Calculations on tetragonal MgCdSn$_2$P$_4$ (I$\bar{4}$) with AMSET without the carriers' screening of phonons (r²SCAN's bands fitted to HSE06's, with spin-orbit coupling) yield an electron mobility at 600 K (AMSET) of 406 cm² V⁻¹ s⁻¹, a maximum n-type power factor at 600 K (AMSET) of 8.1 μW/(cm K²), an n-type Seebeck coefficient S (10¹⁹ cm⁻³, 600 K, AMSET) of -151 μV K⁻¹, a peak dimensionless figure of merit for electron carriers at 600 K with an assumed phonon thermal conductivity κ$_{ph}$ of 0.38, an AMSET electron mobility along the second-best axis at 600 K of 408 cm² V⁻¹ s⁻¹ and a polar optical phonon scattering rate of electrons in the pure crystal at 600 K of 26.2 per ps.
With AMSET without the carriers' screening of phonons (r²SCAN's bands fitted to HSE06's, with spin-orbit coupling), we obtain for Cu2MgGeTe4 (I-42m) an electron mobility at 600 K (AMSET) of 152 cm² V⁻¹ s⁻¹, an n-type Seebeck coefficient S (10¹⁹ cm⁻³, 600 K, AMSET) of -308 μV K⁻¹, an AMSET electron mobility along the second-best axis at 600 K of 165 cm² V⁻¹ s⁻¹, a polar optical phonon scattering rate of electrons in the pure crystal at 600 K of 22.8 per ps, a fraction of electron scattering due to polar phonons in the pure crystal at 600 K of 78 % and an n-type power factor anisotropy at 600 K (AMSET, best-axis peak over worst-axis value at the same doping) of 1.9.
With AMSET without the carriers' screening of phonons (r²SCAN's bands fitted to HSE06's, with spin-orbit coupling), we obtain for orthorhombic Sr$_2$CaP$_2$ (Cmc2$_1$) an electron mobility at 600 K (AMSET) of 15 cm² V⁻¹ s⁻¹, a maximum n-type power factor at 600 K (AMSET) of 3.2 μW/(cm K²), an n-type Seebeck coefficient S (10¹⁹ cm⁻³, 600 K, AMSET) of -293 μV K⁻¹, a peak dimensionless figure of merit for electron carriers at 600 K with an assumed phonon thermal conductivity κ$_{ph}$ of 0.16, an AMSET electron mobility along the second-best axis at 600 K of 9 cm² V⁻¹ s⁻¹ and a polar optical phonon scattering rate of electrons in the pure crystal at 600 K of 230.2 per ps.
With AMSET without the carriers' screening of phonons (r²SCAN's bands fitted to HSE06's, with spin-orbit coupling), we obtain for monoclinic Sr$_5$P$_8$ (C2/m) an electron mobility at 600 K (AMSET) of 8 cm² V⁻¹ s⁻¹, a maximum n-type power factor at 600 K (AMSET) of 9.7 μW/(cm K²), an n-type Seebeck coefficient S (10¹⁹ cm⁻³, 600 K, AMSET) of -451 μV K⁻¹, a peak dimensionless figure of merit for electron carriers at 600 K with an assumed phonon thermal conductivity κ$_{ph}$ of 0.46, an AMSET electron mobility along the second-best axis at 600 K of 9 cm² V⁻¹ s⁻¹ and a polar optical phonon scattering rate of electrons in the pure crystal at 600 K of 296.2 per ps.
Calculations on cinnabar (mercury(II) sulfide) (P3$_2$21) with AMSET without the carriers' screening of phonons (r²SCAN's bands fitted to HSE06's, with spin-orbit coupling) yield an electron mobility at 600 K (AMSET) of 19 cm² V⁻¹ s⁻¹, a maximum n-type power factor at 600 K (AMSET) of 6.4 μW/(cm K²), an n-type Seebeck coefficient S (10¹⁹ cm⁻³, 600 K, AMSET) of -305 μV K⁻¹, a peak dimensionless figure of merit for electron carriers at 600 K with an assumed phonon thermal conductivity κ$_{ph}$ of 0.25, an AMSET electron mobility along the second-best axis at 600 K of 15 cm² V⁻¹ s⁻¹ and a polar optical phonon scattering rate of electrons in the pure crystal at 600 K of 211.9 per ps.
Calculations on hexagonal aluminium monoselenide (AlSe) (P6$_3$/mmc) with AMSET without the carriers' screening of phonons (r²SCAN's bands fitted to HSE06's, with spin-orbit coupling) yield an electron mobility at 600 K (AMSET) of 46 cm² V⁻¹ s⁻¹, a maximum n-type power factor at 600 K (AMSET) of 21.4 μW/(cm K²), an n-type Seebeck coefficient S (10¹⁹ cm⁻³, 600 K, AMSET) of -402 μV K⁻¹, a peak dimensionless figure of merit for electron carriers at 600 K with an assumed phonon thermal conductivity κ$_{ph}$ of 0.82, an AMSET electron mobility along the second-best axis at 600 K of 46 cm² V⁻¹ s⁻¹ and a polar optical phonon scattering rate of electrons in the pure crystal at 600 K of 74.8 per ps.
With AMSET without the carriers' screening of phonons (r²SCAN's bands fitted to HSE06's, with spin-orbit coupling), we obtain for orthorhombic K$_2$SrMgSb$_2$ (Pmc2$_1$) an electron mobility at 600 K (AMSET) of 55 cm² V⁻¹ s⁻¹, a maximum n-type power factor at 600 K (AMSET) of 2.9 μW/(cm K²), an n-type Seebeck coefficient S (10¹⁹ cm⁻³, 600 K, AMSET) of -192 μV K⁻¹, a peak dimensionless figure of merit for electron carriers at 600 K with an assumed phonon thermal conductivity κ$_{ph}$ of 0.15, an AMSET electron mobility along the second-best axis at 600 K of 49 cm² V⁻¹ s⁻¹ and a polar optical phonon scattering rate of electrons in the pure crystal at 600 K of 136.4 per ps.
Calculations on monoclinic Sr$_4$Cu$_2$O$_7$ (P2$_1$/c) with AMSET without the carriers' screening of phonons (r²SCAN's bands fitted to HSE06's, with spin-orbit coupling) yield an electron mobility at 600 K (AMSET) of 1 cm² V⁻¹ s⁻¹, a maximum n-type power factor at 600 K (AMSET) of 1.1 μW/(cm K²), an n-type Seebeck coefficient S (10¹⁹ cm⁻³, 600 K, AMSET) of -517 μV K⁻¹, a peak dimensionless figure of merit for electron carriers at 600 K with an assumed phonon thermal conductivity κ$_{ph}$ of 0.06, an AMSET electron mobility along the second-best axis at 600 K of 1 cm² V⁻¹ s⁻¹ and a polar optical phonon scattering rate of electrons in the pure crystal at 600 K of 474.3 per ps.
Calculations on monoclinic Sr$_3$Ga$_2$P$_4$ (C2/c) (temperature: 600, bands: hse06, carriers: electrons, doping: 19) with AMSET without the carriers' screening of phonons (r²SCAN's bands fitted to HSE06's, with spin-orbit coupling) yield an electron mobility at 600 K (AMSET) of 11 cm² V⁻¹ s⁻¹, an AMSET electron mobility along the second-best axis at 600 K of 8 cm² V⁻¹ s⁻¹, a fraction of electron scattering due to polar phonons in the pure crystal at 600 K of 98 %, a polar optical phonon scattering rate of electrons in the pure crystal at 600 K of 201.1 per ps, an AMSET carrier mobility at an n-type doping level of 10¹⁹ cm⁻³ and T = 600 K of 10 cm² V⁻¹ s⁻¹ and an electrical conductivity at an electron concentration of 10¹⁹ cm⁻³ and 600 K (AMSET) of 16 S/cm.
Calculations on orthorhombic Rb$_2$As$_3$ (Fmmm) with AMSET without the carriers' screening of phonons (r²SCAN's bands fitted to HSE06's, with spin-orbit coupling) yield an electron mobility at 600 K (AMSET) of 2 cm² V⁻¹ s⁻¹, a maximum n-type power factor at 600 K (AMSET) of 4.5 μW/(cm K²), an n-type Seebeck coefficient S (10¹⁹ cm⁻³, 600 K, AMSET) of -508 μV K⁻¹, a peak dimensionless figure of merit for electron carriers at 600 K with an assumed phonon thermal conductivity κ$_{ph}$ of 0.23, an AMSET electron mobility along the second-best axis at 600 K of 2 cm² V⁻¹ s⁻¹ and a polar optical phonon scattering rate of electrons in the pure crystal at 600 K of 454.2 per ps.
With AMSET without the carriers' screening of phonons (r²SCAN's bands fitted to HSE06's, with spin-orbit coupling), we obtain for trigonal cadmium(II) selenide (CdSe) (P3$_2$21) an electron mobility at 600 K (AMSET) of 80 cm² V⁻¹ s⁻¹, a maximum n-type power factor at 600 K (AMSET) of 2.3 μW/(cm K²), an n-type Seebeck coefficient S (10¹⁹ cm⁻³, 600 K, AMSET) of -136 μV K⁻¹, a peak dimensionless figure of merit for electron carriers at 600 K with an assumed phonon thermal conductivity κ$_{ph}$ of 0.12, an AMSET electron mobility along the second-best axis at 600 K of 79 cm² V⁻¹ s⁻¹ and a polar optical phonon scattering rate of electrons in the pure crystal at 600 K of 175.4 per ps.
With AMSET without the carriers' screening of phonons (r²SCAN's bands fitted to HSE06's, with spin-orbit coupling), we obtain for PbCuAsO4 (P-1) an electron mobility at 600 K (AMSET) of 4 cm² V⁻¹ s⁻¹, a maximum n-type power factor at 600 K (AMSET) of 2.1 μW/(cm K²), an n-type Seebeck coefficient S (10¹⁹ cm⁻³, 600 K, AMSET) of -364 μV K⁻¹, a peak dimensionless figure of merit for electron carriers at 600 K with an assumed phonon thermal conductivity κ$_{ph}$ of 0.10, an AMSET electron mobility along the second-best axis at 600 K of 4 cm² V⁻¹ s⁻¹ and a polar optical phonon scattering rate of electrons in the pure crystal at 600 K of 524.6 per ps.
Calculations on Cu2CdSiTe2Se2 (Fmm2) (temperature: 600, carriers: electrons, doping: 19) with AMSET, without screening, in r²SCAN with spin-orbit coupling yield an electron mobility at 600 K (AMSET) of 196 cm² V⁻¹ s⁻¹, an n-type Seebeck coefficient S (10¹⁹ cm⁻³, 600 K, AMSET) of -220 μV K⁻¹ and a maximum n-type power factor at 600 K (AMSET) of 11.8 μW/(cm K²).
Calculations on chalcopyrite CuGaS2 (I-42d) with AMSET without the carriers' screening of phonons (r²SCAN's bands fitted to HSE06's, with spin-orbit coupling) yield an electron mobility at 600 K (AMSET) of 156 cm² V⁻¹ s⁻¹, a maximum n-type power factor at 600 K (AMSET) of 6.1 μW/(cm K²), an n-type Seebeck coefficient S (10¹⁹ cm⁻³, 600 K, AMSET) of -190 μV K⁻¹, a peak dimensionless figure of merit for electron carriers at 600 K with an assumed phonon thermal conductivity κ$_{ph}$ of 0.30, an AMSET electron mobility along the second-best axis at 600 K of 153 cm² V⁻¹ s⁻¹ and a polar optical phonon scattering rate of electrons in the pure crystal at 600 K of 46.5 per ps.
Calculations on monoclinic Tl$_2$Hg$_3$Te$_4$ (C2/c) with AMSET without the carriers' screening of phonons (r²SCAN's bands fitted to HSE06's, with spin-orbit coupling) yield an electron mobility at 600 K (AMSET) of 24 cm² V⁻¹ s⁻¹, a maximum n-type power factor at 600 K (AMSET) of 15.5 μW/(cm K²), an n-type Seebeck coefficient S (10¹⁹ cm⁻³, 600 K, AMSET) of -389 μV K⁻¹, a peak dimensionless figure of merit for electron carriers at 600 K with an assumed phonon thermal conductivity κ$_{ph}$ of 0.63, an AMSET electron mobility along the second-best axis at 600 K of 27 cm² V⁻¹ s⁻¹ and a polar optical phonon scattering rate of electrons in the pure crystal at 600 K of 158.3 per ps.
Calculations on Mg2SeS (R-3m) (temperature: 600, bands: hse06, carriers: electrons, doping: 19) with AMSET without the carriers' screening of phonons (r²SCAN's bands fitted to HSE06's, with spin-orbit coupling) yield an electron mobility at 600 K (AMSET) of 25 cm² V⁻¹ s⁻¹, an AMSET electron mobility along the second-best axis at 600 K of 25 cm² V⁻¹ s⁻¹, a fraction of electron scattering due to polar phonons in the pure crystal at 600 K of 99 %, a polar optical phonon scattering rate of electrons in the pure crystal at 600 K of 213.5 per ps, an AMSET carrier mobility at an n-type doping level of 10¹⁹ cm⁻³ and T = 600 K of 23 cm² V⁻¹ s⁻¹ and an electrical conductivity at an electron concentration of 10¹⁹ cm⁻³ and 600 K (AMSET) of 36 S/cm.
Calculations on orthorhombic AgMg$_2$InS$_4$ (Pmn2$_1$) (temperature: 600, bands: hse06, carriers: electrons, doping: 19) with AMSET without the carriers' screening of phonons (r²SCAN's bands fitted to HSE06's, with spin-orbit coupling) yield an electron mobility at 600 K (AMSET) of 50 cm² V⁻¹ s⁻¹, an AMSET electron mobility along the second-best axis at 600 K of 51 cm² V⁻¹ s⁻¹, a fraction of electron scattering due to polar phonons in the pure crystal at 600 K of 94 %, a polar optical phonon scattering rate of electrons in the pure crystal at 600 K of 123.6 per ps, an AMSET carrier mobility at an n-type doping level of 10¹⁹ cm⁻³ and T = 600 K of 39 cm² V⁻¹ s⁻¹ and an electrical conductivity at an electron concentration of 10¹⁹ cm⁻³ and 600 K (AMSET) of 62 S/cm.
Calculations on monoclinic RbIn$_5$S$_8$ (C2/m) with AMSET without the carriers' screening of phonons (r²SCAN's bands fitted to HSE06's, with spin-orbit coupling) yield an electron mobility at 600 K (AMSET) of 34 cm² V⁻¹ s⁻¹, a maximum n-type power factor at 600 K (AMSET) of 2.6 μW/(cm K²), an n-type Seebeck coefficient S (10¹⁹ cm⁻³, 600 K, AMSET) of -204 μV K⁻¹, a peak dimensionless figure of merit for electron carriers at 600 K with an assumed phonon thermal conductivity κ$_{ph}$ of 0.12, an AMSET electron mobility along the second-best axis at 600 K of 38 cm² V⁻¹ s⁻¹ and a polar optical phonon scattering rate of electrons in the pure crystal at 600 K of 222.7 per ps.
Calculations on tetragonal Ag$_2$MgSiSe$_4$ (I$\bar{4}$) (temperature: 600, bands: hse06, carriers: electrons, doping: 19) with AMSET without the carriers' screening of phonons (r²SCAN's bands fitted to HSE06's, with spin-orbit coupling) yield an electron mobility at 600 K (AMSET) of 93 cm² V⁻¹ s⁻¹, an AMSET electron mobility along the second-best axis at 600 K of 91 cm² V⁻¹ s⁻¹, a fraction of electron scattering due to polar phonons in the pure crystal at 600 K of 93 %, a polar optical phonon scattering rate of electrons in the pure crystal at 600 K of 89.2 per ps, an AMSET carrier mobility at an n-type doping level of 10¹⁹ cm⁻³ and T = 600 K of 73 cm² V⁻¹ s⁻¹ and an electrical conductivity at an electron concentration of 10¹⁹ cm⁻³ and 600 K (AMSET) of 117 S/cm.
Calculations on tetragonal Li$_2$PbGeS$_4$ (I$\bar{4}$2m) with AMSET without the carriers' screening of phonons (r²SCAN's bands fitted to HSE06's, with spin-orbit coupling) yield an electron mobility at 600 K (AMSET) of 10 cm² V⁻¹ s⁻¹, a maximum n-type power factor at 600 K (AMSET) of 4.1 μW/(cm K²), an n-type Seebeck coefficient S (10¹⁹ cm⁻³, 600 K, AMSET) of -342 μV K⁻¹, a peak dimensionless figure of merit for electron carriers at 600 K with an assumed phonon thermal conductivity κ$_{ph}$ of 0.21, an AMSET electron mobility along the second-best axis at 600 K of 12 cm² V⁻¹ s⁻¹ and a polar optical phonon scattering rate of electrons in the pure crystal at 600 K of 402.7 per ps.
Calculations on hexagonal lanthanum(III) fluoride (LaF$_3$) (P6$_3$/mmc) with AMSET without the carriers' screening of phonons (r²SCAN's bands fitted to HSE06's, with spin-orbit coupling) yield an electron mobility at 600 K (AMSET) of 0.0 cm² V⁻¹ s⁻¹, a maximum n-type power factor at 600 K (AMSET) of 0.3 μW/(cm K²), an n-type Seebeck coefficient S (10¹⁹ cm⁻³, 600 K, AMSET) of -640 μV K⁻¹, a peak dimensionless figure of merit for electron carriers at 600 K with an assumed phonon thermal conductivity κ$_{ph}$ of 0.02, an AMSET electron mobility along the second-best axis at 600 K of 0.0 cm² V⁻¹ s⁻¹ and a polar optical phonon scattering rate of electrons in the pure crystal at 600 K of 1250.1 per ps.
With AMSET without the carriers' screening of phonons (r²SCAN's bands fitted to HSE06's, with spin-orbit coupling), we obtain for Lu3Au3Sb4 (I-43d) an electron mobility at 600 K (AMSET) of 151 cm² V⁻¹ s⁻¹, a maximum n-type power factor at 600 K (AMSET) of 73.7 μW/(cm K²), an n-type Seebeck coefficient S (10¹⁹ cm⁻³, 600 K, AMSET) of -381 μV K⁻¹, a peak dimensionless figure of merit for electron carriers at 600 K with an assumed phonon thermal conductivity κ$_{ph}$ of 1.92, an AMSET electron mobility along the second-best axis at 600 K of 151 cm² V⁻¹ s⁻¹ and a polar optical phonon scattering rate of electrons in the pure crystal at 600 K of 35.6 per ps.
Calculations on tetragonal HgZnTe$_2$ (P$\bar{4}$m2) with AMSET without the carriers' screening of phonons (r²SCAN's bands fitted to HSE06's, with spin-orbit coupling) yield an electron mobility at 600 K (AMSET) of 388 cm² V⁻¹ s⁻¹, an n-type Seebeck coefficient S (10¹⁹ cm⁻³, 600 K, AMSET) of -95 μV K⁻¹, an AMSET electron mobility along the second-best axis at 600 K of 415 cm² V⁻¹ s⁻¹, a polar optical phonon scattering rate of electrons in the pure crystal at 600 K of 55.0 per ps, a fraction of electron scattering due to polar phonons in the pure crystal at 600 K of 96 % and an n-type power factor anisotropy at 600 K (AMSET, best-axis peak over worst-axis value at the same doping) of 1.2.
Calculations on orthorhombic ScSI (Pmmn) (temperature: 600, carriers: electrons, doping: 19) with AMSET, without screening, in r²SCAN with spin-orbit coupling yield an electron mobility at 600 K (AMSET) of 2 cm² V⁻¹ s⁻¹, an n-type Seebeck coefficient S (10¹⁹ cm⁻³, 600 K, AMSET) of -617 μV K⁻¹ and a maximum n-type power factor at 600 K (AMSET) of 11.5 μW/(cm K²).
Calculations on hexagonal KCuTe (P6$_3$/mmc) with AMSET without the carriers' screening of phonons (r²SCAN's bands fitted to HSE06's, with spin-orbit coupling) yield an electron mobility at 600 K (AMSET) of 84 cm² V⁻¹ s⁻¹, a maximum n-type power factor at 600 K (AMSET) of 3.8 μW/(cm K²), an n-type Seebeck coefficient S (10¹⁹ cm⁻³, 600 K, AMSET) of -188 μV K⁻¹, a peak dimensionless figure of merit for electron carriers at 600 K with an assumed phonon thermal conductivity κ$_{ph}$ of 0.20, an AMSET electron mobility along the second-best axis at 600 K of 103 cm² V⁻¹ s⁻¹ and a polar optical phonon scattering rate of electrons in the pure crystal at 600 K of 103.0 per ps.
With AMSET without the carriers' screening of phonons (r²SCAN's bands fitted to HSE06's, with spin-orbit coupling), we obtain for rhombohedral HgCd$_4$Te$_5$ (R3m) an electron mobility at 600 K (AMSET) of 324 cm² V⁻¹ s⁻¹, an n-type Seebeck coefficient S (10¹⁹ cm⁻³, 600 K, AMSET) of -107 μV K⁻¹, an AMSET electron mobility along the second-best axis at 600 K of 367 cm² V⁻¹ s⁻¹, a polar optical phonon scattering rate of electrons in the pure crystal at 600 K of 52.0 per ps, a fraction of electron scattering due to polar phonons in the pure crystal at 600 K of 95 % and an electrical conductivity at an electron concentration of 10¹⁹ cm⁻³ and 600 K (AMSET) of 315 S/cm.
Calculations on CsGaS$_2$-mC16 with AMSET without the carriers' screening of phonons (r²SCAN's bands fitted to HSE06's, with spin-orbit coupling) yield an electron mobility at 600 K (AMSET) of 9 cm² V⁻¹ s⁻¹, a maximum n-type power factor at 600 K (AMSET) of 3.6 μW/(cm K²), an n-type Seebeck coefficient S (10¹⁹ cm⁻³, 600 K, AMSET) of -320 μV K⁻¹, a peak dimensionless figure of merit for electron carriers at 600 K with an assumed phonon thermal conductivity κ$_{ph}$ of 0.17, an AMSET electron mobility along the second-best axis at 600 K of 9 cm² V⁻¹ s⁻¹ and a polar optical phonon scattering rate of electrons in the pure crystal at 600 K of 444.4 per ps.
Calculations on orthorhombic PdSeS (P2$_1$2$_1$2$_1$) with AMSET without the carriers' screening of phonons (r²SCAN's bands fitted to HSE06's, with spin-orbit coupling) yield an electron mobility at 600 K (AMSET) of 187 cm² V⁻¹ s⁻¹, an n-type Seebeck coefficient S (10¹⁹ cm⁻³, 600 K, AMSET) of -412 μV K⁻¹, an AMSET electron mobility along the second-best axis at 600 K of 181 cm² V⁻¹ s⁻¹, a polar optical phonon scattering rate of electrons in the pure crystal at 600 K of 13.7 per ps, a fraction of electron scattering due to polar phonons in the pure crystal at 600 K of 77 % and an electrical conductivity at an electron concentration of 10¹⁹ cm⁻³ and 600 K (AMSET) of 152 S/cm.